compound, space group, theory, D_calc [g/cm^3], mean nearest-neighbour distance [Å], a-axis length [Å], lattice parameter b [Å], unit-cell edge length c [Å], mean Mn-site bond distance (CN = 12) [Å]
Mn2PtNi, "Pmmm, #47", PBEsol, 11.37, 2.569, 2.854, 3.243, 5.736, 2.683